DFT results

According to hybrid DFT (HSE06), the (010) facet of IrNi5 (No. 38) (3.8 Å thin film) (remark: doubtful: the k-mesh, or the interpolation on it, may be too coarse) has an E_vac − EF of 4.29 eV.
According to DFT-PBEsol, the (100) facet of InGeTe3 (No. 11) (11.1 Å thin film) has a DOS near EF (about ±0.2 eV) of 0.403 states/eV per atom.